First-principles data

We ran HSE06 on r²SCAN geometries on a Zn atom (bonded to 4 O; 3.65 Å from the defect) at an O vacancy holding two H (charge 0; as two H on metals; the missing O was bonded to 2 Ga and 1 Zn; nearest metals Zn at 1.7 Å, Ga at 2.0 Å, Ga at 2.7 Å, Zn at 2.8 Å and Zn at 3.5 Å) in underdense amorphous InGaZnO4 of density 5.24 g/cm³ (remark: such values missed their lab check; a learned potential made the glass; includes a lasting rearrangement of the glass) and found that its ⁶⁷Zn quadrupole coupling constant (C_Q) is 35.3 MHz.